Computed values

According to GGA-PBEsol, O diffusion along the coincidence interface of Cu(111) with Si-terminated 3C-SiC(111) (coincidence-site match of 13:9 surface cells, θ = 13.9°, SiC strain -1.4%, -1.4%) (remark: the same calculation in r2SCAN missed its lab check; an idealized interface) has a segregation energy, E_seg, with respect to the most stable bulk site in Cu (negative for attraction) of -2.43 eV.

According to ωB97X-D3(BJ), the gas-phase protolysis Ru(C2H5)Cp(CO)2 + HBr → RuCpBr(CO)2 + C2H6 has a ΔS_rxn at 298 K and 1 bar of 7.8 J/(mol K) and a ΔZPVE from reactants to products of 10.1 kJ/mol.

At the r²SCAN level, a Ga atom (bonded to 6 O; 3.46 Å from the defect) at interstitial H (charge -1; as a hydroxyl; nearest metals Ga at 2.4 Å, Ga at 2.5 Å, Ga at 2.6 Å, Ga at 3.0 Å and In at 3.1 Å) in amorphous In-Ga-Zn oxide (In:Ga:Zn = 1:4:1) (remark: such values missed their lab check; a learned potential made the glass; metals trap two of the electrons, and in HSE06 such forms are almost never as stable as charge +1) shows a ⁷¹Ga quadrupole coupling constant (C_Q) of -24.0 MHz and a ηQ of 0.35.

According to r²SCAN, a pair made of a C-on-Si antisite and F on the C site in 4H-silicon carbide (on a hexagonal Si lattice site and a quasi-cubic C lattice site, total spin moment 0 μB in the +1 charge state and 1 μB in the 0 charge state) (remark: may be a broken-symmetry spin state; such energies were too low in their lab check) has a vertical emission energy for radiative capture of an electron by the defect in charge state +1 of 0.30 eV, a vertical optical ionization energy, electron to the conduction band, initial charge state 0 of 1.63 eV, a vertical photoluminescence energy for hole capture at charge 0 of 0.98 eV and a vertical hole photoionization energy of the defect in charge state +1 of 2.31 eV.

At the CCSD(T)//ωB97X-D3(BJ) level, the gas-phase dissociation Ni(MeCp)(OH) → Ni(OH) + MeCp (remark: not checked against measurements; spin-contaminated) shows a bond dissociation energy (BDE) at 0 K of 3.89 eV.

According to GGA-PBEsol, the band of the O-H stretch of hydrogen-bonded OH bonded to Si (the higher in wavenumber of 2 such; one mode per cell) at the reacting site after the step Hf-O-H* + ZnEt2 → Hf-O-ZnEt* + C2H6 (earlier: HfCl4 binds at O-H and loses Cl as HCl, then H2O replaces the grafted group's Cl with OH, releasing HCl (three times)) on OH-terminated α-cristobalite SiO₂(101) with 4.9 single Si-OH groups per nm² (in-plane cell area of 1.6 nm²) (remark: another conformer than in r2SCAN+rVV10; the product may have lower forms) has an average length of the stretching bonds of 1.004 Å.

At the r2SCAN on r2SCAN+rVV10 geometries level, reacted SiH3(NMe2) (split into C2H6NSi (on Mo) and 3 × H (on Mo)) on clean Mo(110) (at a coverage of 0.89/nm²) (remark: other products may be lower) shows a WF after adsorption of 4.02 eV.

At the B3LYP-D4/C-PCM level, the second transition state in the aqueous cleavage of the Si-O bond of Si(CH2CH2CF3)(OH)2-OSiH3 (a cluster model of a low-k film or a silane's monolayer) by HF2⁻ (3 further explicit waters, etchant at 1 mol/L, associative path; at this point: Si-O breaks and H transfer) shows a Si–O distance to the leaving group of 1.920 Å and a magnitude of the imaginary frequency ν‡ of 97 1/cm.